crystal; symmetry; system; theory; result
AgBiPCl; -; 2D sheet, biaxial strain ε∥ = +1%; r2SCAN meta-GGA; "avg. NN distance rNN 2.634 angstrom; height difference Δz between the highest and lowest atoms 4.419 angstrom; d_min(Bi–first shell) 2.718 angstrom; longest center-to-vertex distance in the Bi coordination polyhedron 2.718 angstrom"
TiPdNi2Si4; Pm; +1.8% shear strain between [001] and [010]; DFT (PBEsol); "avg. NN distance rNN 2.379 angstrom; d_min(Ni–first shell) 2.330 angstrom; longest center-to-vertex distance in the Ni coordination polyhedron 2.964 angstrom"